First-principles data

We ran LDA on Se_{Sb} (site 3 of 6) in AlInSb2 (P3m1) (1/18 substitution) (remark: doubtful: it includes the strain energy of another functional's geometry) and found that its ΔE_sub is -0.2 eV.
We ran PBE on Ga_{Ge} (site 3 of 6) in SnGe6Si3 (R3m) (1/18 substitution) (remark: doubtful: it relaxed to a cell whose proportions differ from the given one's by over 8%) and found that its ΔE_sub is 0.1 eV.
When Ba_{La} in Ru2LaP2 (I4/mmm) (1/5 substitution) is calculated with PBE, the ΔE_sub is 1.0 eV.
We ran AM05 on Ag_{Cu} in Cr2CuSe4 (I41/amd) (1/4 substitution) (remark: doubtful: it includes the strain energy of another functional's geometry) and found that its ΔE_sub is 0.4 eV.